{"compound": "K2BaTa2O7", "space_group": "No. 139", "method": "HSE", "calculated VBM–CBM gap [eV]": 3.51}
{"compound": "RbTlS", "space_group": "P3m1", "method": "r²SCAN", "calculated VBM–CBM gap [eV]": 1.84}
{"compound": "Ti2CoRuPt2Al2", "space_group": "C222", "method": "GGA-PBEsol", "calculated VBM–CBM gap [eV]": 0.00}
{"compound": "Ti4WMo3C4", "space_group": "No. 160", "method": "vdW-DF-cx", "calculated VBM–CBM gap [eV]": 0.00}
{"compound": "Ni2Cu2Al", "space_group": "No. 139", "system": "(001) in-plane biaxial strain of -2%", "method": "DFT-LDA", "calculated VBM–CBM gap [eV]": 0.00}
{"compound": "BaAuGa3", "space_group": "No. 107", "method": "HSE", "calculated VBM–CBM gap [eV]": 0.00}
{"compound": "MgTi2Zr", "space_group": "No. 99", "method": "sX-LDA", "calculated VBM–CBM gap [eV]": 0.00}
{"compound": "Ca2Co3Au", "space_group": "R-3m", "system": "+1% biaxial strain in the (10-10) plane", "method": "HSE", "calculated VBM–CBM gap [eV]": 0.00}
{"compound": "HfZrCTe", "space_group": "No. 187", "method": "HSE", "calculated VBM–CBM gap [eV]": 0.00}
{"compound": "CdZr2Au3", "space_group": "No. 123", "method": "HSE", "calculated VBM–CBM gap [eV]": 0.00}
{"compound": "Cs3ClBr2", "space_group": "P-3m1", "method": "HSE", "calculated VBM–CBM gap [eV]": 5.54}
{"compound": "TiCu3S4", "space_group": "No. 215", "method": "r²SCAN", "calculated VBM–CBM gap [eV]": 0.00}
{"compound": "In3Ga3P5As", "space_group": "No. 156", "method": "HSE", "calculated VBM–CBM gap [eV]": 1.09}
{"compound": "BaSrAgGe", "space_group": "No. 160", "method": "r²SCAN+SOC", "calculated VBM–CBM gap [eV]": 0.00}
{"compound": "NaGaGeSe3S", "space_group": "P1", "method": "HSE", "calculated VBM–CBM gap [eV]": 3.20}
{"compound": "MgHN", "space_group": "No. 40", "method": "RS-DDH", "calculated VBM–CBM gap [eV]": 4.85}